r2SCAN run on Zr3Au2Ga4 (No. 12) finished: bulk modulus = 126 GPa
r2SCAN+rVV10 run on AgMgInSe3 (Cm) finished: effective electron mass in the b direction = 0.12 mₑ, electron mass 5° off the ab-plane normal = 0.15 mₑ, effective electron mass at 5° to the a direction = 0.17 mₑ
r2SCAN run on Ni4CuSi (No. 12) finished: unscreened plasma energy of the conduction electrons = 5.00 eV, minimum principal-axis bare plasma energy ħω_p,min = 4.68 eV, lowest plasmon frequency = 18.67 eV, plasmonic quality factor −ε1/ε2 at 633 nm = 0.54, solar absorptance of an opaque sample = 35 %, visible light transmission (VLT) through a 10 nm film = 30 %
r2SCAN run on FeCo6Zn (No. 187) finished: DOS at EF = 0.87 per eV per atom
r2SCAN run on titanium pyrophosphate (TiP2O7) (No. 4) finished: effective mass mn* for electrons 3° away from [10−1] = 3.9 mₑ, effective electron mass in the b direction = 4.3 mₑ, effective mass mn* for electrons 24° away from [101] = 13 mₑ
r2SCAN run on YbGa2Ge3 (No. 36) finished: Im ε_inter at ħω = 3 eV = 28, Im ε_inter at ħω = 5 eV = 8.9
r2SCAN run on Li2Sr2ZrS5 (No. 12) finished: mean Bader basin volume V_Bader of Li = 3.5 Å³, mean Bader basin volume V_Bader of Sr = 18.7 Å³, mean Bader basin volume V_Bader of Zr = 12.7 Å³, mean Bader basin volume V_Bader of S = 31.8 Å³
r2SCAN run on Sr2Cu3O4Cl2 (No. 139) finished: magnetic moment per atom = 0.09 μ_B/atom
r2SCAN+rVV10 run on SrEuAuSb (F-43m) finished: Eu 5d electron count per atom (filled states) = 1.6, Eu 4f electron count per atom (filled states) = 6.9, centroid of the occupied Eu 4f PDOS (E_VBM = 0) = -0.41 eV, Au 5d electron count per atom (filled states) = 9.8, centroid of the occupied Au 5d PDOS (E_VBM = 0) = -4.52 eV, Sb 5s electron count per atom (filled states) = 1.6
r2SCAN run on Sc4PN2 (No. 63) finished: mean net atomic charge of Sc from Bader analysis = 1.56 e, mean net atomic charge of P from Bader analysis = -2.08 e, mean net atomic charge of N from Bader analysis = -2.01 e
r2SCAN+rVV10 run on TaSeAt (No. 216) finished: Ta 5d electron count per atom (filled states) = 4.0, barycentre of the filled part of the Ta 5d band referenced to the Fermi energy = -3.01 eV, Se 4p electron count per atom (filled states) = 4.3, barycentre of the filled part of the Se 4p band referenced to the Fermi energy = -4.08 eV, At 6p electron count per atom (filled states) = 5.1, barycentre of the filled part of the At 6p band referenced to the Fermi energy = -3.72 eV
r2SCAN run on Ta6Ru5Rh (No. 12) finished: elastic stiffness constant C44 = 85.5 GPa, elastic stiffness constant C55 = 94.1 GPa, elastic stiffness constant C66 = 115 GPa, elastic stiffness constant C15 = -17.8 GPa, elastic stiffness constant C25 = 23.6 GPa, elastic stiffness constant C35 = -7.2 GPa
r2SCAN run on Ag4Mo2O9 (P-1) finished: DOS at EF = 0.30 per eV per atom
r2SCAN+U run on Tl2NpI2Cl4 (No. 139) finished: Tl 6s electron count per atom (filled states) = 2.0, centroid of the occupied Tl 6s PDOS (E_VBM = 0) = -3.94 eV, Tl 6p electron count per atom (filled states) = 0.6, Np 6d electron count per atom (filled states) = 2.2, Np 5f electron count per atom (filled states) = 3.8, centroid of the occupied Np 5f PDOS (E_VBM = 0) = -1.05 eV
r2SCAN run on Sr3ScTi2O9 (No. 164) finished: magnitude of CQ(Ti) = 1.65 MHz, highest ν_NQR(Ti) = 0.354 MHz
r2SCAN run on Sc2CoSn2 (No. 141) finished: Sn 5p electron count per atom (filled states) = 3.1, barycentre of the filled part of the Sn 5p band referenced to the Fermi energy = -3.32 eV
r2SCAN run on Zr3Nb2Ge3 (P63/mcm) finished: mean net atomic charge of Zr from Bader analysis = 1.23 e, mean net atomic charge of Nb from Bader analysis = 0.62 e, mean net atomic charge of Ge from Bader analysis = -1.64 e
r2SCAN run on Ti2NiAl (No. 139) finished: optical reflectivity R at 450 nm = 53 %, optical reflectivity R at 550 nm = 49 %, optical reflectivity R at 633 nm = 49 %, optical reflectivity R at 650 nm = 50 %
HSE06 run on Gd3Os2O10 (No. 2) finished: calculated Eg (direct) = 0.37 eV
HSE06 run on BaTeS2O8 (No. 12) finished: calculated Eg (direct) = 3.51 eV, calculated fundamental gap including spin–orbit effects = 3.47 eV, calculated smallest direct gap including spin–orbit coupling (SOC) = 3.57 eV
r2SCAN run on NaPd5As2 (No. 71) finished: cell volume per atom = 17.3 Å³ per atom
r2SCAN run on Ta5W4 (No. 139) finished: calculated Eg = 0.00 eV
HSE06 run on TlCuZrS3 (No. 63) finished: calculated Eg = 1.55 eV
r2SCAN+U run on Ti3NbO8 (Cmc21) finished: mean Bader basin volume V_Bader of Ti = 7.3 Å³, mean Bader basin volume V_Bader of Nb = 9.1 Å³, mean Bader basin volume V_Bader of O = 14.0 Å³